DFT results

| formula | space group | case | method | result |
|---|---|---|---|---|
| tetragonal Ba₄BiP | P4/mmm | neutral missing bismuth atom (V_Bi), cell size N_atoms = 24 | WC | density of states within about 0.4 eV of the Fermi energy 1.154 states/eV per atom |
| orthorhombic CoCrAs₂ | Pmn2₁ | (100) facet, 3.5 Å slab | DFT-r2SCAN | density of states within about 0.4 eV of the Fermi energy 0.523 states/eV per atom; spin polarization ratio near the Fermi energy -18.66 %; largest atomic spin magnetic moment 2.888 μ_B |